| Formula | Symmetry | Functional | Volume [Å³ per atom] |
|---|---|---|---|
| Lu2ZrO5 | Cmcm | DFT-r2SCAN | 14.9 |